DFT results

1. wurtzite AlN in P63mc, -1.2% uniaxial strain along [1-100]: r2SCAN meta-GGA E(ε) − E(0) 1.723 meV atom⁻¹, applied uniaxial stress (σ > 0 for tension) -4.213 GPa
2. Rb2PtC2 in P-3m1: DFT (PBEsol) G_VRH 17.88 GPa, E_Hill 46.71 GPa, second-order elastic constant C11 38.21 GPa, second-order elastic constant C12 18.37 GPa, second-order elastic constant C13 9.88 GPa